{"compound": "amorphous SiO2 with 4.1 OH per 100 Å² of surface", "system": "AlCl3 adsorbed on a full inhibitor layer of (dimethylamino)trimethylsilane (bound by SiMe3(NMe2) + H* → SiC3H9* + C2H7N; 2.8 per nm²), less one molecule per cell,, 1.45 nm² cell, gas at 10 Pa", "method": "transition-state theory on HSE06-D3(BJ)//r2SCAN+rVV10", "remark": "not checked against measurements; one patch of a glass that a learned potential made; the slab has a lower form; with estimated vibrations", "log10 of the equilibrium fractional coverage by the intact molecule, ignoring reactions (250 °C)": 0.0}